Calculated properties

Within r²SCAN, ordered Al₀.₁₂₅In₀.₂₅Ga₀.₆₂₅As₀.₈₇₅Sb₀.₁₂₅ in Pm is found to have a mixing energy relative to In₃Ga₅As₇Sb and Al₃Ga₅As₇Sb in the Pm structure of 8.448 meV atom⁻¹.